DFT results

Task: estimate the r²SCAN result for neutral antisite Sr on the Pt sublattice (Sr(Pt)) in Cd4 Pt2 Sr1 (space group P4_2/mnm) (28-atom supercell).
Answer: near-Fermi-level density of states (DOS, window half-width ≈ 0.4 eV) 0.362 states/eV per atom

Q: What does GGA-PBEsol give for C1 Ge4 La4 N1 Sc4 (space group Cmmm)?
A: The near-Fermi-level density of states (DOS, window half-width ≈ 0.4 eV) is 0.497 states/eV per atom and the alloy formation enthalpy from the I4/mmm parent compounds La2Sc2Ge2N and La2Sc2Ge2C is -3.516 meV per atom.

Q: What does r²SCAN give for a neutral La vacancy (6-fold site) in La5GaAl2 (space group I4/mcm) (32-atom cell)?
A: The near-Fermi-level density of states (DOS, window half-width ≈ 0.4 eV) is 0.931 states/eV per atom.

Q: What does HSE give for Y incorporated on the La sublattice (Y(La)) in B1 Co2 La1 P1 (space group I4mm) (substituted fraction x = 1/5)?
A: The near-Fermi-level density of states (DOS, window half-width ≈ 0.4 eV) is 0.338 states/eV per atom.

Q: What does HSE give for a neutral vacant Hf site (Va(Hf)) in Al4 Hf1 Ni2 Zn1 (space group I4/mmm) (32-atom supercell)?
A: The near-Fermi-level density of states (DOS, window half-width ≈ 0.4 eV) is 0.286 states/eV per atom.

Q: What does GGA-PBEsol give for neutral antisite Ti on the Pd sublattice (Ti(Pd)) (12-fold site) in Pd5 Si1 Ti1 (space group P4/mmm) (28-atom supercell)?
A: The near-Fermi-level density of states (DOS, window half-width ≈ 0.4 eV) is 0.472 states/eV per atom.

Q: What does r²SCAN give for a neutral C interstitial (C(i)) in Sc1 Sn2 Zr3 (space group P-4m2) (24-atom supercell)?
A: The near-Fermi-level density of states (DOS, window half-width ≈ 0.4 eV) is 0.683 states/eV per atom.

Task: estimate the HISS result for a neutral La interstitial in La8P3NTe4 (space group R-3m) (32-atom cell).
Answer: near-Fermi-level density of states (DOS, window half-width ≈ 0.4 eV) 0.301 states/eV per atom

Q: What does GGA-PBEsol give for Sr2Au3Al (space group Pmm2)?
A: The near-Fermi-level density of states (DOS, window half-width ≈ 0.4 eV) is 0.533 states/eV per atom, the isotropic shear modulus μ (Hill approximation) is 18.43 GPa, the E_Hill is 49.75 GPa, the ν_VRH is 0.349, the polycrystalline longitudinal sound velocity is 2.988 km s⁻¹ and the shear sound speed (polycrystalline) is 1.438 km s⁻¹.

Task: estimate the OFR2 result for B12 Ba1 Y1 (space group Fm-3m).
Answer: near-Fermi-level density of states (DOS, window half-width ≈ 0.4 eV) 0.073 states/eV per atom

Task: estimate the HSE result for Cu1 In7 La2 (space group P4mm).
Answer: near-Fermi-level density of states (DOS, window half-width ≈ 0.4 eV) 0.316 states/eV per atom

Task: estimate the HISS result for WVO4 (space group P-421m).
Answer: near-Fermi-level density of states (DOS, window half-width ≈ 0.4 eV) 0.318 states/eV per atom

Q: What does r2SCAN+SOC give for Ti2Ir2Sn (space group P4/mbm)?
A: The near-Fermi-level density of states (DOS, window half-width ≈ 0.4 eV) is 0.399 states/eV per atom.

Task: estimate the GGA-PBEsol result for W2CoNi2Si4 (space group Imm2).
Answer: near-Fermi-level density of states (DOS, window half-width ≈ 0.4 eV) 0.523 states/eV per atom, isotropic shear modulus μ (Hill approximation) 73.81 GPa, E_Hill 197.2 GPa, ν_VRH 0.336, polycrystalline longitudinal sound velocity 5.842 km s⁻¹ and shear sound speed (polycrystalline) 2.904 km s⁻¹

Task: estimate the HISS result for Mn1 Pd4 Zn3 (space group Pmmm).
Answer: near-Fermi-level density of states (DOS, window half-width ≈ 0.4 eV) 0.188 states/eV per atom, DOS spin polarization near E_F -4.26 % and largest atomic spin magnetic moment 4.553 μ_B

Task: estimate the r2SCAN-L result for Bi substituting for Si (4-fold site) in Sr2Pd4ZnSi3 (space group P-4m2) (1 in 12).
Answer: near-Fermi-level density of states (DOS, window half-width ≈ 0.4 eV) 0.490 states/eV per atom